Calculated properties

Compound	Space group	System	Functional	Remark	Result
PtCoAl3	P21/m	-	r²SCAN	-	DOS near EF (about ±0.4 eV) 0.496 states/eV per atom
MoWZr2S8	Pmm2, #25	F_i^{0}, 24-atom cell	HSE06+D3(BJ)	doubtful: the cell, or its vacuum, may be too small for this result	DOS near EF (about ±0.4 eV) 0.291 states/eV per atom
InCd4Rh6Mn	Amm2, #38	-	r²SCAN	-	DOS near EF (about ±0.4 eV) 0.719 states/eV per atom; spin polarisation of the electronic states near the Fermi level 13.54 %; maximum spin magnetic moment on a single atom 4.051 μ_B; energy relative to the composition-weighted average of MnRh6In5 and MnRh6Cd5 in their Cmmm forms -13.06 meV/atom
In3Pt2	P-3m1, #164	Mg_In (6-fold site), 1 in 18	HSE	-	DOS near EF (about ±0.4 eV) 0.203 states/eV per atom
In7Pt2Ca	Fmmm, #69	-	r²SCAN	-	DOS near EF (about ±0.4 eV) 0.338 states/eV per atom
ScPdIn5	P4/mmm	-	GGA-PBEsol	-	DOS near EF (about ±0.4 eV) 0.404 states/eV per atom
Y2RhPt5	Pbam	-	MS-PBEl	-	DOS near EF (about ±0.4 eV) 0.737 states/eV per atom
GaCa5Ge2	I4/mcm, #140	-	r2SCAN+SOC	-	DOS near EF (about ±0.4 eV) 0.600 states/eV per atom
PdCoZr4	P4/mcc, #124	V_Pd^{0}, 24-atom cell	GGA-PBEsol	-	DOS near EF (about ±0.4 eV) 1.183 states/eV per atom
RuO2	Pa-3	-	HSE	-	DOS near EF (about ±0.4 eV) 0.286 states/eV per atom
ZrSc3O6	P2_1/m, #11	V_O^{0} (site 4 of 6), 40-atom cell	GGA-PBEsol	-	DOS near EF (about ±0.4 eV) 0.128 states/eV per atom
In4ScY3	P4/mmm, #123	V_Y^{0} (14-fold site), 32-atom cell	r2SCAN+SOC	-	DOS near EF (about ±0.4 eV) 0.604 states/eV per atom
PtLaAs	P6_3/mmc, #194	-	r²SCAN	-	DOS near EF (about ±0.4 eV) 0.309 states/eV per atom
WCrN2	Cm, #8	Cr_N^{0} (site 1 of 2), 32-atom cell	r²SCAN	doubtful	DOS near EF (about ±0.4 eV) 0.382 states/eV per atom; spin polarisation of the electronic states near the Fermi level -2.97 %; net μ_spin per cell 1.916 μ_B; maximum spin magnetic moment on a single atom 2.752 μ_B
Ga9Fe2La	P6/mmm, #191	-	HSE	-	DOS near EF (about ±0.4 eV) 0.289 states/eV per atom
In5BN3P3	P3m1, #156	-	TM	-	DOS near EF (about ±0.4 eV) 0.087 states/eV per atom